Q: What does HSE06+BSE give for MgZrF6 in P4/mmm (P4/mmm order with 67% unlike pairs)?
A: The lowest direct exciton binding energy is 1.623 eV and the n(589 nm) with excitonic effects is 1.480.